## Rb$_{5}$AgTe$_{3}$ (rubidium silver telluride) (No. 189), at 1 GPa
GLLB-SC results
mean electron effective mass: 0.36 m_e